{"compound": "orthorhombic Nb4PdPt5", "space_group": "No. 65", "method": "r²SCAN", "electronic DOS in a window of about ±0.4 eV centered on the Fermi energy [states/eV per atom]": 0.617, "ΔE_mix vs. I4/mmm Nb2Pt3 and I4/mmm Nb2Pd3 [meV/atom]": 23.22}